1. reaction Ru(cymene)(tmm)(g) + 7/2 chd(g) → Ru(s) + 35/6 C6H6(g) + 13/2 H2(g), chd: 1,3-cyclohexadiene, cymene: p-cymene, tmm: trimethylenemethane: ωB97M(2) with measured sublimation enthalpies (remark: the same calculation in ωB97M-V missed its lab check) enthalpy change of the reaction at 298 K -0.01 eV
2. the reaction MoCp(CO)2(NO)(g) + 5 H2O2(g) → Mo(s) + 6 CO2(g) + CO(g) + 15/2 H2(g) + 1/2 N2(g): ωB97M(2) with measured sublimation enthalpies (remark: the same calculation in ωB97M-V missed its lab check) enthalpy change of the reaction at 298 K -16.07 eV